First-principles data

Formula, System, Functional, Remark, pre-modification mean Bader charge of surface O that becomes bonded to 1 added H [e], "Average Bader charge on surface O atoms with 1 added H, after surface modification [e]"
a-HfO2 surface prepared with 6.7 OH per nm² and then dosed to an uptake of 0.8 HF per nm², 1.20 nm² cell, r2SCAN+rVV10, "a rebuilt layer, which a real surface needn't reach; one patch of a glass that a learned potential made", -1.26, -1.26